Simulation summary

rev-vdW-DF2 gives ZrBr4 adsorbed on Si-terminated ZrSi2(021) (axes c < a < b) a shortest Zr–Si bond length between adsorbate and surface of 2.82 angstrom, a minimum Zr-Zr bond length between adsorbate and surface of 3.71 angstrom, a shortest Br–Zr bond length between adsorbate and surface of 2.84 angstrom and a longest Zr-Br bond length in the adsorbate of 2.67 angstrom.